DFT results

According to PBEsol, the band of the antisymmetric Si-Cl stretch of Cl bonded to Si (the lower in wavenumber of 2 such; one mode per cell) at the reacting site after the step O-H* + SiCl4 → O-SiCl3* + HCl on a-SiO2 (4.1 OH/nm²) (slab model with a cell area of 1.5 nm²) (remark: not checked against measurements; one small patch, and a learned potential made the glass; another conformer than in r2SCAN+rVV10; the product may have lower forms) has an IR intensity per cell with the field normal to the surface of 44 km/mol.